Calculated properties

A Zn atom (bonded to 4 O at 1.93 to 2.10 Å) in a-InGaZnO4 obtained at a quenching rate of 270 K ps⁻¹ (quenched, defect-free, sample ID 4) was studied in r²SCAN with semicore states (remark: such values missed their lab check; a learned potential made the glass), where its nuclear quadrupole coupling constant C_Q of ⁶⁷Zn equals 27.3 MHz.